- monoclinic Sn₂Ge₃S₂Se₃ (space group No. 8), neutral point defect V_Sn (next to 2 S and 4 Se), pure-element reservoirs, 50-atom supercell: LDA (remark: doubtful: it includes the strain energy of another functional's geometry) formation energy 0.67 eV